{"compound": "2H β-gallium monoselenide", "method": "r2SCAN with independent particles and HSE06's gap", "spread in the absorption edge across light polarizations [eV]": 1.36, "ε_∞ (IPA)": 7.31, "maximum theoretical power conversion efficiency (PCE) of a solar absorber layer 500 nm thick [%]": 17.8, "absorption coefficient at 589 nm [per μm]": 1.08, "observed": "electronic permittivity 7.44 (hexagonal, in the basal plane)"}
{"compound": "Li2Pd5In2", "space_group": "P4/mmm, tetragonal", "method": "r²SCAN", "E_f [eV atom⁻¹]": -0.52}
{"compound": "Ti2TaVC4", "space_group": "P6_3/mmc, hexagonal", "method": "GGA-PBEsol", "magnetic moment [μ_B/atom]": 0.00}
{"compound": "MgSi7C7", "space_group": "P3m1", "method": "HSE06", "magnetic moment [μ_B/atom]": 0.00}